Relaxed structures from a DFT study of these cases:
- a 2-atom Fe cluster on bare NiSi(010), in the setting Pnma, whose b is the shortest axis
- a single Fe adatom on bare NiSi(010), in the setting Pnma, whose b is the shortest axis
- a 3-atom Fe cluster on bare NiSi(010), in the setting Pnma, whose b is the shortest axis

They can include metastable forms and reference structures, such as a clean host or a free molecule. Learned potentials proposed many of the starting structures, and made any amorphous part.

A slab (FeNi40Si40, net moment 2.2 μB), relaxed in r2SCAN+rVV10 with the first 32 atoms held:
81
Lattice="10.1792 0 0 0 11.0949 0 0 0 25.1" pbc="T T F"
Si 4.181 0.468 2
Si 9.271 0.468 2
Si 1.636 2.305 2
Si 6.726 2.305 2
Ni 5.048 3.819 2
Ni 10.138 3.819 2
Ni 2.504 4.502 2
Ni 7.593 4.502 2
Si 4.181 6.016 2
Si 9.271 6.016 2
Si 1.636 7.853 2
Si 6.726 7.853 2
Ni 5.048 9.367 2
Ni 10.138 9.367 2
Ni 2.504 10.049 2
Ni 7.593 10.049 2
Ni 2.586 1.046 3.674
Ni 7.676 1.046 3.674
Ni 0.041 1.728 3.674
Ni 5.131 1.728 3.674
Si 3.453 3.242 3.674
Si 8.543 3.242 3.674
Si 0.908 5.079 3.674
Si 5.998 5.079 3.674
Ni 2.586 6.593 3.674
Ni 7.676 6.593 3.674
Ni 0.041 7.276 3.674
Ni 5.131 7.276 3.674
Si 3.453 8.79 3.674
Si 8.543 8.79 3.674
Si 0.908 10.627 3.674
Si 5.998 10.627 3.674
Si 4.177 5.861 5.224
Si 9.272 5.88 5.212
Si 1.641 7.989 5.211
Si 6.725 7.985 5.227
Ni 10.126 3.748 5.345
Ni 10.109 9.434 5.331
Si 9.252 0.512 5.357
Si 4.156 0.579 5.442
Si 1.621 2.208 5.42
Si 6.715 2.229 5.43
Ni 5.021 3.734 5.396
Ni 2.466 4.402 5.373
Ni 7.569 4.424 5.36
Ni 5.025 9.462 5.374
Ni 2.492 10.123 5.374
Ni 7.566 10.122 5.363
Ni 2.578 6.596 6.68
Ni 7.687 6.61 6.708
Ni 0.049 7.268 6.661
Ni 5.13 7.253 6.692
Si 6.007 5.131 6.95
Si 3.423 8.707 6.931
Si 8.535 8.733 6.927
Si 0.856 5.147 6.952
Ni 0.011 1.612 7.081
Si 0.883 10.54 7.148
Ni 7.674 1.084 7.181
Si 3.38 3.28 7.221
Si 8.686 3.408 7.154
Si 6.051 10.602 7.162
Ni 2.507 1.102 7.265
Ni 5.085 1.706 7.261
Ni 5.026 9.035 8.491
Si 4.111 0.071 8.611
Ni 4.99 4.075 8.564
Ni 2.431 4.898 8.561
Ni 7.598 4.89 8.578
Si 4.289 6.281 8.589
Si 1.725 7.498 8.608
Si 6.748 7.489 8.628
Ni 10.087 8.95 8.563
Ni 2.414 9.734 8.576
Ni 7.532 9.705 8.608
Si 1.329 2.74 8.735
Si 6.729 2.674 8.706
Si 9.27 6.603 8.663
Si 9.271 0.05 8.783
Ni 10.067 4.471 8.819
Fe 9.008 2.31 9.192

A slab (FeNi40Si40, net moment 2.2 μB), relaxed in r2SCAN+rVV10 with the first 32 atoms held:
81
Lattice="10.1792 0 0 0 11.0949 0 0 0 25.1" pbc="T T F"
Si 4.181 0.468 2
Si 9.271 0.468 2
Si 1.636 2.305 2
Si 6.726 2.305 2
Ni 5.048 3.819 2
Ni 10.138 3.819 2
Ni 2.504 4.502 2
Ni 7.593 4.502 2
Si 4.181 6.016 2
Si 9.271 6.016 2
Si 1.636 7.853 2
Si 6.726 7.853 2
Ni 5.048 9.367 2
Ni 10.138 9.367 2
Ni 2.504 10.049 2
Ni 7.593 10.049 2
Ni 2.586 1.046 3.674
Ni 7.676 1.046 3.674
Ni 0.041 1.728 3.674
Ni 5.131 1.728 3.674
Si 3.453 3.242 3.674
Si 8.543 3.242 3.674
Si 0.908 5.079 3.674
Si 5.998 5.079 3.674
Ni 2.586 6.593 3.674
Ni 7.676 6.593 3.674
Ni 0.041 7.276 3.674
Ni 5.131 7.276 3.674
Si 3.453 8.79 3.674
Si 8.543 8.79 3.674
Si 0.908 10.627 3.674
Si 5.998 10.627 3.674
Si 4.181 0.33 5.222
Si 9.274 0.326 5.207
Si 6.727 2.447 5.207
Si 1.632 2.467 5.219
Ni 7.58 4.576 5.346
Ni 7.563 9.978 5.333
Ni 5.022 3.901 5.36
Ni 10.1 3.923 5.375
Ni 2.476 4.591 5.399
Si 4.169 6.097 5.431
Si 9.254 6.117 5.421
Si 1.613 7.74 5.443
Si 6.707 7.806 5.359
Ni 5.02 9.291 5.363
Ni 10.126 9.289 5.376
Ni 2.479 9.951 5.374
Ni 7.681 1.053 6.65
Ni 2.585 1.069 6.676
Ni 0.032 1.725 6.666
Ni 5.143 1.71 6.693
Si 3.462 3.186 6.948
Si 8.49 3.173 6.95
Si 0.878 10.712 6.927
Si 5.989 10.685 6.924
Ni 7.643 6.709 7.089
Si 6.134 4.912 7.157
Si 0.842 5.041 7.224
Ni 5.126 7.238 7.185
Si 3.511 8.824 7.17
Si 8.516 8.876 7.153
Ni 2.541 6.62 7.266
Ni 10.141 7.22 7.269
Ni 2.481 10.406 8.491
Si 9.36 0.837 8.603
Si 4.206 0.859 8.628
Si 1.738 2.017 8.585
Ni 5.051 3.407 8.58
Ni 10.068 3.414 8.556
Ni 2.444 4.23 8.568
Si 1.567 8.266 8.606
Ni 4.987 9.735 8.616
Ni 10.046 9.693 8.576
Ni 7.543 10.475 8.56
Si 6.74 1.727 8.654
Si 4.182 5.634 8.709
Si 8.976 5.581 8.733
Ni 7.523 3.863 8.812
Si 6.718 8.282 8.787
Fe 6.457 6.019 9.193

A slab (FeNi40Si40, net moment 1.8 μB), relaxed in RPBE with the first 32 atoms held:
81
Lattice="10.1792 0 0 0 11.0949 0 0 0 25.1" pbc="T T F"
Si 4.181 0.468 2
Si 9.271 0.468 2
Si 1.636 2.305 2
Si 6.726 2.305 2
Ni 5.048 3.819 2
Ni 10.138 3.819 2
Ni 2.504 4.502 2
Ni 7.593 4.502 2
Si 4.181 6.016 2
Si 9.271 6.016 2
Si 1.636 7.853 2
Si 6.726 7.853 2
Ni 5.048 9.367 2
Ni 10.138 9.367 2
Ni 2.504 10.049 2
Ni 7.593 10.049 2
Ni 2.586 1.046 3.674
Ni 7.676 1.046 3.674
Ni 0.041 1.728 3.674
Ni 5.131 1.728 3.674
Si 3.453 3.242 3.674
Si 8.543 3.242 3.674
Si 0.908 5.079 3.674
Si 5.998 5.079 3.674
Ni 2.586 6.593 3.674
Ni 7.676 6.593 3.674
Ni 0.041 7.276 3.674
Ni 5.131 7.276 3.674
Si 3.453 8.79 3.674
Si 8.543 8.79 3.674
Si 0.908 10.627 3.674
Si 5.998 10.627 3.674
Si 4.191 5.905 5.318
Si 9.28 5.928 5.312
Si 1.651 7.945 5.307
Si 6.733 7.936 5.323
Si 9.253 0.541 5.427
Ni 10.117 3.744 5.422
Ni 2.471 4.407 5.434
Ni 7.57 4.418 5.434
Ni 10.111 9.433 5.401
Ni 5.023 9.457 5.425
Ni 2.486 10.13 5.431
Ni 7.557 10.121 5.431
Si 4.168 0.613 5.531
Si 1.633 2.175 5.504
Si 6.724 2.188 5.519
Ni 5.019 3.728 5.46
Ni 2.604 6.603 6.864
Ni 7.706 6.611 6.898
Ni 0.073 7.267 6.857
Ni 5.148 7.254 6.875
Si 0.882 5.1 7.092
Si 6.013 5.085 7.098
Si 3.437 8.768 7.077
Si 8.548 8.78 7.071
Ni 0.016 1.605 7.193
Ni 7.667 1.061 7.326
Si 8.689 3.458 7.306
Si 0.901 10.494 7.282
Si 6.028 10.524 7.3
Ni 2.524 1.111 7.422
Ni 5.09 1.701 7.418
Si 3.382 3.339 7.356
Si 4.141 0.085 8.847
Ni 4.981 4.101 8.808
Ni 2.433 4.93 8.824
Ni 7.579 4.925 8.849
Ni 5 8.977 8.784
Ni 10.091 8.951 8.819
Ni 2.416 9.73 8.819
Ni 7.53 9.688 8.834
Si 6.721 2.646 8.922
Si 1.31 2.714 8.913
Si 4.316 6.346 8.861
Si 9.285 6.648 8.926
Si 6.77 7.443 8.898
Si 1.767 7.471 8.87
Si 9.294 0.079 8.96
Ni 10.076 4.507 9.041
Fe 8.981 2.324 9.33

A slab (Fe2Ni40Si40, net moment 4.9 μB), relaxed in r2SCAN+rVV10 with the first 32 atoms held:
82
Lattice="10.1792 0 0 0 11.0949 0 0 0 25.1" pbc="T T F"
Si 4.181 0.468 2
Si 9.271 0.468 2
Si 1.636 2.305 2
Si 6.726 2.305 2
Ni 5.048 3.819 2
Ni 10.138 3.819 2
Ni 2.504 4.502 2
Ni 7.593 4.502 2
Si 4.181 6.016 2
Si 9.271 6.016 2
Si 1.636 7.853 2
Si 6.726 7.853 2
Ni 5.048 9.367 2
Ni 10.138 9.367 2
Ni 2.504 10.049 2
Ni 7.593 10.049 2
Ni 2.586 1.046 3.674
Ni 7.676 1.046 3.674
Ni 0.041 1.728 3.674
Ni 5.131 1.728 3.674
Si 3.453 3.242 3.674
Si 8.543 3.242 3.674
Si 0.908 5.079 3.674
Si 5.998 5.079 3.674
Ni 2.586 6.593 3.674
Ni 7.676 6.593 3.674
Ni 0.041 7.276 3.674
Ni 5.131 7.276 3.674
Si 3.453 8.79 3.674
Si 8.543 8.79 3.674
Si 0.908 10.627 3.674
Si 5.998 10.627 3.674
Si 4.184 5.876 5.204
Si 9.265 5.882 5.23
Si 1.635 7.981 5.218
Si 6.728 8.002 5.219
Ni 5.035 3.748 5.348
Ni 2.471 4.427 5.34
Ni 2.491 10.118 5.345
Si 4.178 0.535 5.39
Si 9.254 0.551 5.44
Si 6.706 2.201 5.447
Si 1.611 2.254 5.374
Ni 10.108 3.747 5.38
Ni 7.565 4.408 5.361
Ni 5.019 9.455 5.366
Ni 10.117 9.452 5.364
Ni 7.571 10.133 5.392
Ni 2.608 6.599 6.672
Ni 7.664 6.611 6.687
Ni 0.052 7.258 6.702
Ni 5.135 7.258 6.662
Si 0.914 5.15 6.926
Si 5.957 5.137 6.926
Si 3.425 8.714 6.926
Si 8.545 8.734 6.941
Ni 2.588 1.121 7.046
Si 3.477 3.345 7.127
Ni 0.015 1.703 7.203
Ni 5.096 1.664 7.167
Si 8.533 3.285 7.171
Si 1.047 10.482 7.161
Si 5.937 10.576 7.212
Ni 7.625 1.084 7.301
Ni 7.531 4.867 8.522
Ni 10.007 4.247 8.591
Ni 2.479 4.936 8.588
Si 4.293 6.416 8.623
Si 9.249 6.457 8.645
Si 6.856 7.571 8.603
Ni 4.991 8.926 8.564
Ni 10.141 8.953 8.569
Ni 7.544 9.788 8.571
Si 9.297 0.094 8.723
Si 6.608 2.691 8.707
Si 1.484 2.793 8.749
Ni 4.961 4.179 8.664
Si 1.629 7.254 8.675
Ni 2.432 9.407 8.763
Si 3.977 11.047 8.854
Fe 1.442 0.511 9.228
Fe 3.611 2.168 9.271

A slab (Fe2Ni40Si40, net moment 5 μB), relaxed in r2SCAN+rVV10 with the first 32 atoms held:
82
Lattice="10.1792 0 0 0 11.0949 0 0 0 25.1" pbc="T T F"
Si 4.181 0.468 2
Si 9.271 0.468 2
Si 1.636 2.305 2
Si 6.726 2.305 2
Ni 5.048 3.819 2
Ni 10.138 3.819 2
Ni 2.504 4.502 2
Ni 7.593 4.502 2
Si 4.181 6.016 2
Si 9.271 6.016 2
Si 1.636 7.853 2
Si 6.726 7.853 2
Ni 5.048 9.367 2
Ni 10.138 9.367 2
Ni 2.504 10.049 2
Ni 7.593 10.049 2
Ni 2.586 1.046 3.674
Ni 7.676 1.046 3.674
Ni 0.041 1.728 3.674
Ni 5.131 1.728 3.674
Si 3.453 3.242 3.674
Si 8.543 3.242 3.674
Si 0.908 5.079 3.674
Si 5.998 5.079 3.674
Ni 2.586 6.593 3.674
Ni 7.676 6.593 3.674
Ni 0.041 7.276 3.674
Ni 5.131 7.276 3.674
Si 3.453 8.79 3.674
Si 8.543 8.79 3.674
Si 0.908 10.627 3.674
Si 5.998 10.627 3.674
Si 4.129 0.398 5.287
Si 9.281 0.387 5.268
Si 1.65 2.348 5.289
Si 6.714 2.408 5.256
Ni 10.129 3.84 5.348
Ni 2.494 4.556 5.31
Ni 10.145 9.315 5.341
Ni 5.029 3.896 5.355
Ni 7.559 4.548 5.389
Si 9.258 6.018 5.355
Si 4.159 6.108 5.428
Si 1.629 7.781 5.387
Si 6.708 7.783 5.434
Ni 5.027 9.33 5.359
Ni 2.483 9.997 5.374
Ni 7.596 9.976 5.384
Ni 7.658 1.052 6.772
Ni 0.069 1.701 6.818
Ni 5.119 1.718 6.784
Si 3.443 3.256 6.893
Si 0.925 10.666 6.943
Ni 2.614 1.148 6.999
Si 8.548 3.183 6.952
Si 5.997 10.649 6.952
Ni 2.568 6.664 7.127
Ni 0.073 7.081 7.059
Si 8.772 8.872 7.128
Si 1.069 4.788 7.166
Si 5.888 5.099 7.18
Ni 7.676 6.579 7.188
Ni 5.124 7.262 7.177
Si 3.395 8.795 7.169
Ni 4.936 3.56 8.543
Ni 7.441 4.214 8.546
Ni 5.028 9.498 8.54
Ni 7.654 10.255 8.508
Si 4.367 0.565 8.628
Ni 2.463 10.301 8.621
Si 6.643 2.032 8.661
Ni 10.023 3.411 8.676
Si 6.76 8.116 8.688
Si 8.944 1.127 8.77
Ni 2.277 3.406 8.755
Si 3.558 5.33 8.784
Si 9.166 5.596 8.788
Si 1.339 8.247 8.828
Ni 10.165 10.236 8.912
Si 1.204 1.295 8.953
Fe 1.253 5.874 9.167
Fe 9.108 7.899 9.182

A slab (Fe2Ni40Si40, net moment 5.1 μB), relaxed in r2SCAN+rVV10 with the first 32 atoms held:
82
Lattice="10.1792 0 0 0 11.0949 0 0 0 25.1" pbc="T T F"
Si 4.181 0.468 2
Si 9.271 0.468 2
Si 1.636 2.305 2
Si 6.726 2.305 2
Ni 5.048 3.819 2
Ni 10.138 3.819 2
Ni 2.504 4.502 2
Ni 7.593 4.502 2
Si 4.181 6.016 2
Si 9.271 6.016 2
Si 1.636 7.853 2
Si 6.726 7.853 2
Ni 5.048 9.367 2
Ni 10.138 9.367 2
Ni 2.504 10.049 2
Ni 7.593 10.049 2
Ni 2.586 1.046 3.674
Ni 7.676 1.046 3.674
Ni 0.041 1.728 3.674
Ni 5.131 1.728 3.674
Si 3.453 3.242 3.674
Si 8.543 3.242 3.674
Si 0.908 5.079 3.674
Si 5.998 5.079 3.674
Ni 2.586 6.593 3.674
Ni 7.676 6.593 3.674
Ni 0.041 7.276 3.674
Ni 5.131 7.276 3.674
Si 3.453 8.79 3.674
Si 8.543 8.79 3.674
Si 0.908 10.627 3.674
Si 5.998 10.627 3.674
Si 4.179 0.318 5.222
Si 9.273 0.333 5.215
Si 1.642 2.448 5.204
Si 6.72 2.442 5.226
Ni 10.102 3.895 5.339
Ni 5.019 3.914 5.359
Ni 2.491 4.576 5.351
Ni 7.563 4.576 5.382
Si 4.158 6.126 5.447
Si 9.248 6.072 5.375
Si 1.63 7.774 5.403
Si 6.71 7.767 5.437
Ni 5.025 9.282 5.392
Ni 10.124 9.296 5.352
Ni 2.472 9.957 5.377
Ni 7.57 9.962 5.365
Ni 2.587 1.064 6.675
Ni 7.684 1.062 6.693
Ni 0.059 1.728 6.664
Ni 5.119 1.711 6.69
Si 3.415 3.189 6.928
Si 8.541 3.17 6.934
Si 0.871 10.708 6.937
Si 5.998 10.68 6.946
Si 0.914 4.982 7.132
Ni 0.039 7.195 7.066
Si 5.99 5.043 7.165
Ni 2.546 6.642 7.201
Ni 7.653 6.623 7.209
Si 3.397 8.825 7.215
Si 8.664 8.916 7.175
Ni 5.087 7.239 7.3
Ni 4.99 3.471 8.519
Si 4.301 0.744 8.599
Si 6.708 1.871 8.636
Si 1.768 1.962 8.615
Ni 10.11 3.386 8.587
Ni 7.458 4.086 8.594
Ni 2.422 4.199 8.639
Ni 5.001 9.62 8.576
Ni 2.451 10.46 8.552
Ni 7.589 10.46 8.568
Si 9.287 1.026 8.655
Si 9.125 5.526 8.75
Si 4.1 5.645 8.726
Si 6.755 8.219 8.751
Ni 10.062 9.966 8.754
Si 1.45 8.355 8.866
Fe 1.051 6.168 9.336
Fe 9.087 7.788 9.268

A slab (Fe2Ni40Si40, net moment 3.9 μB), relaxed in RPBE with the first 32 atoms held:
82
Lattice="10.1792 0 0 0 11.0949 0 0 0 25.1" pbc="T T F"
Si 4.181 0.468 2
Si 9.271 0.468 2
Si 1.636 2.305 2
Si 6.726 2.305 2
Ni 5.048 3.819 2
Ni 10.138 3.819 2
Ni 2.504 4.502 2
Ni 7.593 4.502 2
Si 4.181 6.016 2
Si 9.271 6.016 2
Si 1.636 7.853 2
Si 6.726 7.853 2
Ni 5.048 9.367 2
Ni 10.138 9.367 2
Ni 2.504 10.049 2
Ni 7.593 10.049 2
Ni 2.586 1.046 3.674
Ni 7.676 1.046 3.674
Ni 0.041 1.728 3.674
Ni 5.131 1.728 3.674
Si 3.453 3.242 3.674
Si 8.543 3.242 3.674
Si 0.908 5.079 3.674
Si 5.998 5.079 3.674
Ni 2.586 6.593 3.674
Ni 7.676 6.593 3.674
Ni 0.041 7.276 3.674
Ni 5.131 7.276 3.674
Si 3.453 8.79 3.674
Si 8.543 8.79 3.674
Si 0.908 10.627 3.674
Si 5.998 10.627 3.674
Si 6.731 2.358 5.349
Si 4.135 0.44 5.376
Si 9.277 0.443 5.367
Si 1.653 2.302 5.38
Ni 5.035 3.887 5.407
Ni 10.125 3.851 5.425
Ni 2.483 4.552 5.376
Ni 7.562 4.55 5.439
Si 9.265 6.062 5.429
Ni 5.021 9.325 5.422
Ni 10.133 9.323 5.418
Ni 2.482 9.996 5.437
Si 4.174 6.13 5.507
Si 6.713 7.743 5.524
Si 1.627 7.756 5.451
Ni 7.59 9.973 5.452
Ni 5.138 1.723 6.944
Ni 7.673 1.061 6.973
Ni 0.085 1.704 7.003
Si 3.453 3.306 7.026
Si 8.554 3.239 7.092
Si 0.937 10.629 7.095
Si 6.002 10.598 7.103
Ni 2.633 1.155 7.166
Ni 2.576 6.66 7.22
Ni 0.078 7.1 7.179
Si 1.058 4.755 7.302
Si 5.91 5.015 7.307
Ni 7.684 6.547 7.32
Ni 5.135 7.223 7.347
Si 3.404 8.822 7.296
Si 8.763 8.952 7.277
Ni 4.902 3.566 8.784
Ni 7.42 4.116 8.814
Ni 5.027 9.47 8.771
Ni 7.625 10.293 8.798
Si 4.392 0.57 8.859
Ni 2.268 3.409 8.944
Ni 9.988 3.404 8.941
Si 6.765 8.05 8.934
Ni 2.481 10.289 8.855
Si 8.945 1.187 9.028
Si 6.564 1.904 8.959
Si 3.519 5.4 8.987
Si 9.11 5.604 9.077
Si 1.343 8.235 9.06
Ni 10.162 10.26 9.135
Si 1.247 1.283 9.196
Fe 1.21 5.911 9.272
Fe 9.063 7.908 9.284

A slab (Fe3Ni40Si40, net moment 7.5 μB), relaxed in r2SCAN+rVV10 with the first 32 atoms held:
83
Lattice="10.1792 0 0 0 11.0949 0 0 0 25.1" pbc="T T F"
Si 4.181 0.468 2
Si 9.271 0.468 2
Si 1.636 2.305 2
Si 6.726 2.305 2
Ni 5.048 3.819 2
Ni 10.138 3.819 2
Ni 2.504 4.502 2
Ni 7.593 4.502 2
Si 4.181 6.016 2
Si 9.271 6.016 2
Si 1.636 7.853 2
Si 6.726 7.853 2
Ni 5.048 9.367 2
Ni 10.138 9.367 2
Ni 2.504 10.049 2
Ni 7.593 10.049 2
Ni 2.586 1.046 3.674
Ni 7.676 1.046 3.674
Ni 0.041 1.728 3.674
Ni 5.131 1.728 3.674
Si 3.453 3.242 3.674
Si 8.543 3.242 3.674
Si 0.908 5.079 3.674
Si 5.998 5.079 3.674
Ni 2.586 6.593 3.674
Ni 7.676 6.593 3.674
Ni 0.041 7.276 3.674
Ni 5.131 7.276 3.674
Si 3.453 8.79 3.674
Si 8.543 8.79 3.674
Si 0.908 10.627 3.674
Si 5.998 10.627 3.674
Si 4.149 0.392 5.273
Si 9.272 0.385 5.269
Si 1.642 2.354 5.288
Si 6.716 2.397 5.267
Ni 2.498 4.534 5.317
Ni 2.47 10.004 5.347
Ni 5.034 3.888 5.378
Ni 10.126 3.857 5.354
Ni 7.567 4.554 5.385
Si 9.256 6.038 5.372
Si 4.195 6.072 5.39
Si 1.621 7.805 5.363
Si 6.707 7.786 5.442
Ni 5.029 9.326 5.361
Ni 10.136 9.32 5.359
Ni 7.583 9.988 5.371
Ni 7.658 1.055 6.803
Ni 0.063 1.683 6.815
Ni 5.113 1.72 6.796
Ni 2.612 1.086 6.92
Si 3.409 3.22 6.937
Si 8.551 3.184 6.948
Ni 2.61 6.593 6.982
Ni 0.077 7.152 7.033
Si 0.922 10.638 6.982
Si 5.994 10.64 6.978
Si 3.394 8.841 7.074
Si 8.725 8.892 7.106
Si 1.027 4.916 7.151
Si 5.937 5.101 7.172
Ni 7.662 6.626 7.223
Ni 5.101 7.245 7.207
Ni 4.948 3.607 8.525
Ni 7.667 10.268 8.53
Si 4.359 0.597 8.637
Ni 10.071 3.448 8.629
Ni 7.5 4.265 8.557
Ni 4.968 9.512 8.6
Si 6.625 2.096 8.652
Si 9.258 5.664 8.736
Si 6.699 8.154 8.749
Ni 2.476 10.331 8.679
Si 8.913 1.296 8.834
Ni 2.313 3.785 8.762
Si 1.291 1.47 8.881
Si 3.788 5.529 8.857
Ni 10.126 10.471 8.979
Fe 1.353 6.259 9.175
Fe 3.272 7.766 9.156
Fe 9.001 7.954 9.166
Si 1.085 8.577 9.357

A slab (Fe3Ni40Si40, net moment 7.8 μB), relaxed in r2SCAN+rVV10 with the first 32 atoms held:
83
Lattice="10.1792 0 0 0 11.0949 0 0 0 25.1" pbc="T T F"
Si 4.181 0.468 2
Si 9.271 0.468 2
Si 1.636 2.305 2
Si 6.726 2.305 2
Ni 5.048 3.819 2
Ni 10.138 3.819 2
Ni 2.504 4.502 2
Ni 7.593 4.502 2
Si 4.181 6.016 2
Si 9.271 6.016 2
Si 1.636 7.853 2
Si 6.726 7.853 2
Ni 5.048 9.367 2
Ni 10.138 9.367 2
Ni 2.504 10.049 2
Ni 7.593 10.049 2
Ni 2.586 1.046 3.674
Ni 7.676 1.046 3.674
Ni 0.041 1.728 3.674
Ni 5.131 1.728 3.674
Si 3.453 3.242 3.674
Si 8.543 3.242 3.674
Si 0.908 5.079 3.674
Si 5.998 5.079 3.674
Ni 2.586 6.593 3.674
Ni 7.676 6.593 3.674
Ni 0.041 7.276 3.674
Ni 5.131 7.276 3.674
Si 3.453 8.79 3.674
Si 8.543 8.79 3.674
Si 0.908 10.627 3.674
Si 5.998 10.627 3.674
Si 9.276 0.374 5.249
Si 4.2 0.411 5.291
Si 6.678 2.349 5.291
Si 1.637 2.389 5.278
Ni 7.576 4.527 5.332
Ni 5.039 9.318 5.338
Ni 7.57 9.995 5.329
Ni 5.021 3.856 5.359
Ni 10.127 3.893 5.389
Ni 2.487 4.547 5.391
Si 4.15 6.064 5.38
Si 9.276 6.077 5.397
Si 1.628 7.803 5.437
Si 6.712 7.803 5.374
Ni 10.123 9.318 5.37
Ni 2.497 10.008 5.355
Ni 7.697 1.03 6.787
Ni 2.592 1.058 6.828
Ni 0.023 1.727 6.795
Si 8.481 3.183 6.941
Ni 5.162 1.603 6.979
Si 3.486 3.175 6.974
Ni 7.689 6.585 7.027
Ni 5.134 7.213 7.025
Si 6.043 10.578 6.958
Si 0.9 10.664 6.968
Si 6.015 5.023 7.098
Si 0.892 5.135 7.15
Si 8.479 8.878 7.089
Si 3.624 8.988 7.133
Ni 2.572 6.68 7.228
Ni 0.004 7.276 7.224
Ni 10.055 3.666 8.491
Si 1.516 2.109 8.644
Ni 5.025 3.521 8.627
Ni 7.489 4.2 8.636
Ni 2.431 4.279 8.565
Ni 10.054 9.575 8.612
Ni 2.479 10.32 8.585
Si 9.431 0.659 8.667
Si 6.848 1.986 8.697
Ni 7.551 10.423 8.679
Si 4.162 5.722 8.756
Si 9.104 5.739 8.819
Si 1.598 8.192 8.77
Ni 4.879 10.415 8.807
Si 3.815 1.365 8.943
Fe 6.429 6.417 9.199
Fe 8.332 7.895 9.183
Fe 3.909 8 9.191
Si 6.159 8.729 9.472

A slab (Fe3Ni40Si40, net moment 6.6 μB), relaxed in RPBE with the first 32 atoms held:
83
Lattice="10.1792 0 0 0 11.0949 0 0 0 25.1" pbc="T T F"
Si 4.181 0.468 2
Si 9.271 0.468 2
Si 1.636 2.305 2
Si 6.726 2.305 2
Ni 5.048 3.819 2
Ni 10.138 3.819 2
Ni 2.504 4.502 2
Ni 7.593 4.502 2
Si 4.181 6.016 2
Si 9.271 6.016 2
Si 1.636 7.853 2
Si 6.726 7.853 2
Ni 5.048 9.367 2
Ni 10.138 9.367 2
Ni 2.504 10.049 2
Ni 7.593 10.049 2
Ni 2.586 1.046 3.674
Ni 7.676 1.046 3.674
Ni 0.041 1.728 3.674
Ni 5.131 1.728 3.674
Si 3.453 3.242 3.674
Si 8.543 3.242 3.674
Si 0.908 5.079 3.674
Si 5.998 5.079 3.674
Ni 2.586 6.593 3.674
Ni 7.676 6.593 3.674
Ni 0.041 7.276 3.674
Ni 5.131 7.276 3.674
Si 3.453 8.79 3.674
Si 8.543 8.79 3.674
Si 0.908 10.627 3.674
Si 5.998 10.627 3.674
Si 4.136 0.426 5.357
Si 9.275 0.436 5.362
Si 1.644 2.309 5.379
Si 6.738 2.356 5.352
Ni 5.042 3.886 5.425
Ni 10.124 3.867 5.423
Ni 2.489 4.542 5.377
Ni 7.565 4.563 5.438
Si 1.612 7.746 5.446
Ni 5.02 9.316 5.428
Ni 10.125 9.318 5.437
Ni 2.467 9.986 5.425
Si 4.214 6.102 5.471
Si 9.263 6.087 5.454
Si 6.715 7.744 5.529
Ni 7.585 9.968 5.461
Ni 5.127 1.723 6.92
Ni 7.683 1.065 6.981
Ni 0.084 1.689 7.004
Si 3.435 3.295 7.047
Ni 2.624 1.122 7.123
Si 8.564 3.237 7.069
Ni 2.622 6.56 7.121
Si 0.935 10.607 7.125
Si 5.992 10.606 7.109
Ni 0.08 7.141 7.189
Si 3.391 8.843 7.222
Si 1.014 4.85 7.293
Si 5.954 4.998 7.331
Si 8.79 9.044 7.332
Ni 7.663 6.59 7.353
Ni 5.127 7.208 7.361
Si 4.355 0.607 8.841
Ni 4.926 3.542 8.782
Ni 7.477 4.08 8.838
Ni 4.968 9.495 8.812
Ni 7.579 10.362 8.83
Ni 10.037 3.46 8.893
Ni 2.469 10.311 8.913
Si 6.522 1.869 8.955
Ni 2.305 3.665 8.958
Si 9.158 5.647 9.004
Si 6.713 8.109 8.961
Si 1.296 1.423 9.147
Si 8.9 1.361 9.094
Si 3.744 5.479 9.118
Ni 10.094 10.467 9.171
Fe 1.277 6.179 9.325
Fe 3.23 7.711 9.298
Fe 8.981 7.929 9.307
Si 1.059 8.52 9.554
